We ran r²SCAN+rVV10//rev-vdW-DF2 on adsorbed CHCO on Mo(321) (remark: the same calculation in rev-vdW-DF2 missed its lab check) and found that its formation energy (gas-phase references: CH4, H2O, H2) is 1.14 eV.

We ran r²SCAN+rVV10//rev-vdW-DF2 on adsorbed CH3C on Ru(10-15) (remark: the same calculation in rev-vdW-DF2 missed its lab check) and found that its formation energy ΔEf with respect to gaseous CH4 and H2 is 1.02 eV.

We ran HISS on the O-site F dopant in low-density a-InGaZnO4 (5.24 g/cc) (O position with first-shell Zn at 2.02, 2.04 Å and In at 2.22, 2.23 Å in the undefected host, EF at the CB minimum, (1/2)F2 and (1/2)O2 as energy references) (remark: a learned potential made the glass; not checked against measurements; one site in one model) and found that its formation energy in charge state +1 is -0.60 eV and its formation energy in charge state -1 is 0.03 eV.